r2SCAN+rVV10 run on Pca2₁ ZrO₂ with 9.38% Cd on cation sites, compensated by vacancies on 4.69% of O sites, stress-free, one quasi-random Zr29Cd3O61 cell, single domain, axis 1 the long one and 3 along the polarization as counted from fluorite (remark: not checked against measurements; the polar phase is strongly distorted) finished: piezoelectric strain constant d33 = 2.2 pm/V, piezoelectric strain constant d31 = 8.1 pm/V, piezoelectric strain constant d32 = -6.1 pm/V, piezoelectric strain constant d15 = 9.8 pm/V, piezoelectric strain constant d24 = 13.5 pm/V, effective piezoelectric coefficient d33,f of a clamped film along c = 2.19 pm/V
HSE06-D3(BJ)//r2SCAN+rVV10 run on amorphous Al₂O₃ with 7.2 F/nm², reaction AlH* + 2 F* → Al vacancy + AlHF2(g) at a top Al atom (originally bonded to 2 O and 2 F), 1.11 nm² cell (remark: not checked against measurements; one patch of a glass that a learned potential made; the surface is metastable, as it has a lower form) finished: energy cost of releasing the etch product from the surface into the gas phase = 3.03 eV